Task: estimate the GGA-PBEsol result for rhombohedral BeZnSe2 [#160] ((0001) biaxial strain, ε = +1.5%).
Answer: lowest ω_opt(Γ) (< 0 if imaginary) 73.60 cm^-1, mean κ_lat (T = 300 K) 20.76 W m⁻¹ K⁻¹, κL (⊥ c, 300 K) 22.27 W m⁻¹ K⁻¹ and mean κ_lat of the monoisotopic crystal at T = 300 K 22.69 W m⁻¹ K⁻¹